Computed values

## clean Cu(111) vs. amorphous SiO2 with 4.1 OH/nm², initial uptake of isopropoxodimethylaluminium after the inhibitor bis(dimethylamino)dimethylsilane (100 Pa; a layer with a one-molecule gap in each cell wherever it stays), precursor gas at 10 Pa
transition-state theory on rev-vdW-DF2//r2SCAN+rVV10 (no better than guessing on published processes) results
remark: this method missed its lab check on sticking probabilities; first steps on ideal surfaces, not a film's selectivity; one patch of a glass that a learned potential made; the reference surface relaxed to a lower form; the slab has a lower form; this approach missed its lab check on selectivity; uptake on Cu(111) may be too high; uptake on SiO2 may be too high
lg of the substrate-to-substrate uptake rate ratio, Cu(111) divided by SiO2, T = 150 °C: 0.1